At the LAK on r2SCAN geometries level, an O atom (bonded to 1 In, 1 Ga and 1 Zn; 3.26 Å from the defect) at interstitial H (charge +1; as a hydroxyl; nearest metals Zn at 2.3 Å, Zn at 2.5 Å, In at 2.5 Å, In at 2.6 Å and In at 2.8 Å) in a-InGaZnO4 (remark: such values missed their lab check; a learned potential made the glass) shows a ¹⁷O quadrupolar coupling constant C_Q of 4.42 MHz.